DFT results

## BaFe2Si2O8 (P321, No. 150)
r2SCAN+U results
net magnetization: 0.00 μB per atom

## K4NbSb3O12 (R-3m, No. 166)
r²SCAN results
net magnetization: 0.00 μB per atom

## Ta2NbAu (Ama2)
r²SCAN results
net magnetization: 0.00 μB per atom

## PtIn4Te2 (I4/mcm)
r²SCAN results
net magnetization: 0.00 μB per atom

## Mo2TcB2 (P4/mbm)
r²SCAN results
net magnetization: 0.00 μB per atom

## Cd4Ga3Al5S16 (R-3m)
r2SCANh results
net magnetization: 0.00 μB per atom

## LiFe2Cr3O8 (R-3m)
r²SCAN results
net magnetization: 0.07 μB per atom
lab value: Li0.5FeCr1.5O4 (alloy, spinel): saturation moment per atom 0.0786 μB

## CsCl-type LaHg (Pm-3m)
GGA-PBE results
net magnetization: 0.17 μB per atom

## NaSn (I41/amd, No. 141)
r²SCAN results
net magnetization: 0.00 μB per atom

## VIr2 (Pnma, No. 62)
r²SCAN results
net magnetization: 0.00 μB per atom

## Sr10Mn7Re8O44 (P-3, No. 147)
r2SCAN+U results
remark: the magnetic order is undecided
net magnetization: 0.10 μB per atom

## CaGeN2 (I-42d, No. 122)
GGA-PBE results
net magnetization: 0.00 μB per atom

## vacancy-ordered double perovskite Cs2PtBr6
HSEsol results
net magnetization: 0.00 μB per atom

## Co6PdPt (Pmma, No. 51)
r²SCAN results
net magnetization: 1.50 μB per atom

## YFeF6 (R-3, No. 148)
r2SCAN+U results
net magnetization: 0.00 μB per atom

## CeSnF7 (P21, No. 4)
r2SCAN+U results
remark: the magnetic order is undecided
net magnetization: 0.11 μB per atom

## Y2O2Se (I4/mmm)
r2SCANh results
net magnetization: 0.00 μB per atom

## Hf3Ni4Os3B2 (R3m, No. 160)
r²SCAN results
net magnetization: 0.00 μB per atom

## HfTc3B2 (P6/mmm, No. 191)
r²SCAN results
net magnetization: 0.00 μB per atom

## Mg2Ni4PtO8 (I4/mmm, No. 139)
r2SCAN+U results
net magnetization: 0.00 μB per atom

## BeF2 (C2/c, No. 15)
r²SCAN results
net magnetization: 0.00 μB per atom

## Mg2Ni4GaSn (P4/mmm, No. 123)
r²SCAN results
net magnetization: 0.00 μB per atom

## Cd2TeI2 (P3m1, No. 156)
r2SCAN+rVV10 results
net magnetization: 0.00 μB per atom

## Cu2IO6 (C2/c)
r2SCAN+rVV10 results
net magnetization: 0.00 μB per atom

## GdIr3 (Pm-3m, No. 221)
r²SCAN results
net magnetization: 0.00 μB per atom

## Rb2Ni3O4 (Fddd, No. 70)
r2SCAN+rVV10 results
net magnetization: 0.00 μB per atom

## CaBi3 (P63/mmc, No. 194)
r²SCAN results
net magnetization: 0.00 μB per atom

## rock-salt LiCl
HSE results
net magnetization: 0.00 μB per atom

## Cs4CrSiP4 (P-1, No. 2)
r2SCAN+rVV10 results
net magnetization: 0.00 μB per atom

## ZnCoVO4 (Imma, No. 74)
r2SCAN+U results
net magnetization: 0.00 μB per atom

## NaCuZr2S5 (C2/m, No. 12)
r2SCAN+rVV10 results
net magnetization: 0.00 μB per atom

## Li4Pt5O12 (P2/m, No. 10)
r²SCAN results
net magnetization: 0.00 μB per atom